formula & space group & theory & magnetic moment per atom [μB/atom] \\
\hline
Bi4BaO6Cl2 & I4/mmm & r2SCAN+rVV10 & 0.00 \\
ZnBr3Cl & C2/c & r2SCAN+rVV10 & 0.00 \\
Y5Ge3 & P6_3/mcm & DFT (PBE) & 0.00 \\
BiPbIn3 & I4mm & r2SCAN meta-GGA & 0.00 \\
LaHI2 & R3m & r2SCAN+rVV10 & 0.00 \\
In2HgSe4 & I-42m & r2SCAN meta-GGA & 0.00 \\
K3MoOHS4 & Pmn21 & r2SCAN+rVV10 & 0.00 \\
Ga3Ir2Ti3 & P-62m & r2SCAN meta-GGA & 0.00 \\